Computed values

## ordered Cd₀.₅Zn₀.₅Se (space group #115)
r²SCAN+rVV10, without spin-orbit coupling, at 300 K results
electron density-of-states effective mass: 0.11 m_e
valence-band DOS effective mass: 1.29 m_e